[r2SCAN ΔSCF] amorphous InGaZnO4, Ga atom (neighbours O at 1.82, 1.83 and 1.84 Å; H at 1.60 Å; nearest metal Ga at 2.84 Å; 1.6 Å from the defect) at an O vacancy holding one H (charge -1; as H on metal; the missing O was bonded to 1 Ga and 2 Zn; nearest metals Zn at 1.9 Å, Ga at 2.0 Å, Zn at 2.1 Å, Ga at 2.6 Å and Zn at 2.9 Å) (remark: not checked against measurements; a learned potential made the glass; metals trap two of the electrons, and in HSE06 such forms are almost never as stable as charge +1; includes a lasting rearrangement of the glass; without the cell's charged background, about 0.2 eV higher per unit of positive charge): core-level Ga 2p binding-energy shift (relative to its element's mean in the defect-free film) = -0.09 eV